First-principles data

an isolated pair of neutral B and K atoms, lowest electronic state found, spin-unrestricted by scalar-relativistic r2SCAN → ⟨S²⟩ at 2.2 Å 2.01
neutral Tc atom interacting with a neutral Te atom in vacuum, different orbitals for different spins, lowest state found by scalar-relativistic r2SCAN → ⟨S²⟩ at 0.8 Å 0.76, ⟨S²⟩ at 0.9 Å 3.76, ⟨S²⟩ at 1 Å 3.76, ⟨S²⟩ at 1.1 Å 3.76, ⟨S²⟩ at 1.2 Å 3.76, ⟨S²⟩ at 1.3 Å 0.75